Ba3CaSi8 (space group R32) was studied in GGA-PBEsol, where its vt (polycrystal) equals 2.910 km s⁻¹ and its Debye temperature from elastic wave velocities equals 335.4 K.